DFT results

Experimentally, NTi (Fm-3m) has a shear modulus of 176.2 GPa and a Young's modulus of 340 GPa. When rock-salt NTi (space group Fm-3m) is calculated with r²SCAN, the shear modulus μ is 203 GPa and the E is 495 GPa. When AlCo3Lu2 (space group R-3m) is calculated with r²SCAN, the shear modulus μ is 47 GPa and the E is 123 GPa.